Compound  System  Theory  Remark  C_Q(⁶⁷Zn) [MHz]
low-density a-InGaZnO4 (ρ = 5.24 g/cm³)  Zn atom (bonded to 4 O; 3.43 Å from the defect) at an O vacancy holding two H (charge +2; as one H on metal and a hydroxyl; the missing O was bonded to 2 Ga and 1 Zn; nearest metals Ga at 1.7 Å, Ga at 1.9 Å, In at 4.0 Å, Ga at 4.0 Å and Zn at 4.2 Å)  LAK on r2SCAN geometries  such values missed their lab check; a learned potential made the glass  23.2